Calculated properties

At the DFT-r2SCAN level, a germanium atom occupying an aluminum lattice site (next to 6 Al and 6 V) in titanium vanadium aluminum carbide (TiV₃Al₂C₂) (space group P3m1, trigonal) (1/8 substitution) shows a substitution energy of 0.19 eV.

According to DFT-PBE, a gallium atom occupying a scandium lattice site in scandium orthoaluminate perovskite (space group Pnma, orthorhombic) (1/8 substitution) (remark: doubtful: it includes the strain energy of another functional's geometry) has a substitution energy of 4.93 eV.

According to DFT-r2SCAN, a fluorine atom occupying a hydrogen lattice site in lithium rhodium hydride (Li₄RhH₄) (space group I4/m, tetragonal) (1/16 substitution) (remark: doubtful: it includes the strain energy of another functional's geometry) has a substitution energy of -4.15 eV.

According to LAK, an iron atom occupying a tantalum lattice site in tantalum molybdenum selenide (TaMoSe₄) (space group P-6m2, hexagonal) (1/4 substitution) (remark: doubtful: it includes the strain energy of another functional's geometry) has a substitution energy of 2.49 eV.

At the MACE-MPA-0 (machine-learned potential) level, Hg substituting for Al in MgInAlO4 (space group R3m) (1 in 4) shows a substitution energy of 7.39 eV.

At the MACE-MPA-0 (machine-learned potential) level, a gallium atom occupying a silicon lattice site in α-quartz silicon(IV) oxide (1/9 substitution) shows a substitution energy of 4.85 eV.

At the SevenNet-0 (machine-learned potential) level, a nitrogen atom occupying an oxygen lattice site in rutile tin(IV) oxide (space group P4₂/mnm, tetragonal) (+2% biaxial strain in the (001) plane, 1/16 doping) shows a substitution energy of 4.44 eV.

At the DFT-r2SCAN level, an indium atom occupying a tin lattice site in lead tin sulfide (Pb₃SnS₄) (space group P4/mmm, tetragonal) (1/4 substitution) shows a substitution energy of 0.00 eV.